Computed values

Sn2Fe4U (100) surface in P42/mnm, #136, 3.5 Å slab by DFT-PBEsol → work function 4.30 eV
NiPd, (11-20)-oriented slab, around 8 angstroms thick, outermost palladium swapped out for ruthenium by DFT-HSE06 (remark: doubtful) → work function 4.11 eV
BiAu3Mg2 (110) surface in P4/mmm, #123, 4.7 Å slab by DFT-r2SCAN (remark: doubtful) → work function 3.94 eV
SrCuGe in P-6m2, (11-20) surface, 10.4 Å film by DFT-PBEsol → work function 3.46 eV